| Compound | Symmetry | System | Theory | Remark | Result |
|---|---|---|---|---|---|
| ScCo2BSi | I4mm | (100) surface, 3.6 Å film | vdW-DF2 | - | E_vac − EF 3.9 eV |
| Zr2S3 | No. 148 | Hf(Zr) (site 2 of 3), 1-in-16 replacement | HSE06 | doubtful: it includes the strain energy of another functional's geometry | substitution energy 0.2 eV |